DFT results

| Formula | Space group | Theory | Remark | Formation energy [eV per atom] | lab value |
|---|---|---|---|---|---|
| hexagonal perovskite Ba5Nb4O15 | - | optB88-vdW | - | -3.33 | - |
| Sc6S5 | C2/m | DFT-PBEsol | - | -1.86 | - |
| LaBi3In4O12 | Pm, no. 6 | DFT (LDA) | - | -1.82 | - |
| HfCuSiAs | P4/nmm | DFT (r2SCAN) | - | -0.59 | - |
| Sr2Sn3O8 | C2/m, no. 12 | r²SCAN+D3(BJ)-ATM | doubtful: it includes the strain energy of another functional's geometry | -2.36 | - |
| Ti4Fe5Al | P4/mmm | DFT (r2SCAN) | - | -0.24 | - |
| Mg2Ge2Se2STe3 | Cm | DFT (r2SCAN) | - | -0.44 | - |
| SrMgZn2Ge2 | P-3m1, no. 164 | PET-OMat-S (machine-learned potential) | - | -0.33 | - |
| Mg6AgAl | I4/mmm, no. 139 | DFT-PBEsol | - | -0.03 | - |
| TiAlBr5Cl | P1, no. 1 | DFT-PBEsol | - | -1.26 | - |
| α′-gallium(III) sulfide | Cc, no. 9 | DFT (LDA) | - | -0.76 | formation enthalpy -122.8 kcal/mol (298 K) |
| Ag5Cu4 | Fmmm | optB88-vdW | doubtful: it includes the strain energy of another functional's geometry | 0.04 | - |
| aluminum niobate (AlNbO4) | C2/c, no. 15 | DFT (LDA) | doubtful: it includes the strain energy of another functional's geometry | -3.18 | - |
| MgZn2Se2Te | Cm, no. 8 | MACE-MPA-0 (machine-learned potential) | - | -0.80 | - |
| MoGeSi | P4/nmm | hybrid DFT (HSE06) | doubtful: it includes the strain energy of another functional's geometry | -0.37 | - |
| Cu2SiS3 | Cmc21 | hybrid DFT (HSE06) | - | -0.57 | - |
| NaLiY2F8 | Cmcm | SevenNet-l3i5 (machine-learned potential) | - | -3.75 | - |
| Hf4ZrBN4 | I4/m | DFT-PBEsol | - | -1.75 | - |
| Hf2TaS4Se2 | C2/m, no. 12 | rVV10 | - | -1.34 | - |
| HfTaSe | P4/nmm, no. 129 | rVV10 | - | -0.69 | - |
| Y2NiSi2 | C2/m, no. 12 | rVV10 | doubtful: it includes the strain energy of another functional's geometry | -0.74 | - |
| CoAg | P-3m1, no. 164 | MACE-MPA-0 (machine-learned potential) | - | 0.28 | - |
| Sc6N5 | C2/m, no. 12 | DFT (r2SCAN) | - | -2.02 | - |
| Y6Au5Sn | Cmmm, no. 65 | r²SCAN+D3(BJ) | - | -0.91 | - |